{"formula": "BaSrOI2", "sg": "Ima2", "xc": "PBE+D3", "electron effective mass m* [m0]": 0.33}
{"formula": "InGa2Al2As4P", "sg": "Cm, No. 8", "xc": "GGA-PBE", "electron effective mass m* [m0]": 0.06}
{"formula": "GaBAs2", "sg": "P-4m2, No. 115", "xc": "LDA", "remark": "doubtful: the gap is so narrow that the bands may be inverted", "electron effective mass m* [m0]": 0.24}
{"formula": "BiSb3S3Te3", "sg": "Cm, No. 8", "xc": "r2SCAN+D3(BJ)", "remark": "doubtful: the gap is so narrow that the bands may be inverted", "electron effective mass m* [m0]": 0.17}
{"formula": "InGaAlAs3", "sg": "P3m1, No. 156", "xc": "GGA-PBEsol", "electron effective mass m* [m0]": 0.04}
{"formula": "Hf3ZrO8", "sg": "P21, No. 4", "xc": "GGA-PBEsol", "electron effective mass m* [m0]": 1.32}
{"formula": "Cd3HgZn4Se8", "sg": "R3m", "xc": "GGA-PBE", "electron effective mass m* [m0]": 0.05}
{"formula": "Al2TeSe", "sg": "R3m", "case": "sheet, 1 layer", "xc": "PBE+D3(BJ)", "electron effective mass m* [m0]": 0.45}
{"formula": "Sc2AlGa3As6", "sg": "P31m, No. 157", "xc": "r²SCAN", "electron effective mass m* [m0]": 0.10}
{"formula": "Ge4STeSe2", "sg": "Pm, No. 6", "xc": "LDA", "electron effective mass m* [m0]": 0.22}
{"formula": "AlIn5WO12", "sg": "P1, No. 1", "xc": "r²SCAN", "electron effective mass m* [m0]": 0.30}
{"formula": "rhombohedral tungsten disulfide", "xc": "GLLB-SC", "electron effective mass m* [m0]": 0.54}
{"formula": "brucite (MgH2O2)", "case": "ultrathin sheet, layer count 1", "xc": "rev-vdW-DF2", "electron effective mass m* [m0]": 0.75}
{"formula": "SrPbTi2O6", "sg": "Fm-3m, No. 225", "xc": "GGA-PBE", "remark": "doubtful", "electron effective mass m* [m0]": 0.63}
{"formula": "MgGeO3", "sg": "C2/m", "xc": "GGA-PBEsol", "electron effective mass m* [m0]": 0.31}
{"formula": "ScGa2AlO6", "sg": "R3, No. 146", "xc": "LAK", "electron effective mass m* [m0]": 0.40}